Computed values

alpha-gallium(III) nitride, Cd substituting for Ga adjacent to a vacant Ga site
functional: DFT-r2SCAN
remark: Cd_Ga–v_Ga(-4) may not be converged; Cd_Ga–v_Ga can rearrange into a lower defect
E(4-/3-) - E_VBM: 2.53 eV

Ag2CdSiTe2Se2 in C2, Li on Cd's site
functional: r2SCAN+rVV10 with HSE06 band edges
E(-/0) - E_VBM: 0.07 eV
E_CBM - E(-/0): 1.26 eV

monoclinic hafnium dioxide in P2₁/c, Sn substituting for Hf adjacent to Ta substituting for Hf
functional: DFT-r2SCAN
E(-/+) - E_VBM: 3.56 eV

MgCdTe₂ in Pmn2₁, native Te interstitial
functional: DFT-HSE06
remark: further charges may be stable
E(0/+) - E_VBM: 0.22 eV
E_CBM - E(0/+): 2.13 eV
E(2-/0) - E_VBM: 2.34 eV
E_CBM - E(2-/0): 0.01 eV